Computed values

Q: What does HSE06 hybrid DFT give for a Si dangling bond (backed by two O and one Si) near the interface of SiO2 on Si(111) (1.4 Å into the amorphous SiO2 from interface 1) (remark: one site in one model; this method missed its lab check)?
A: The isotropic part of the 29Si hyperfine tensor at the atom with the largest spin, charge state 0 is -663.7 MHz.

Task: estimate the B3LYP-D4/C-PCM result for the aqueous cleavage of the Si-C bond of SiF-CH2 at a corner of the cage Si4(CH2)6, whose other corners bear H (a cluster model of SiC) by HF (3 extra explicit H2O, [etchant] = 1 M, associative pathway) (remark: this method missed its lab check).
Answer: free-energy increase ΔG at 25 °C between the two states identified by ωB97M-V as setting the barrier 191.8 kJ mol⁻¹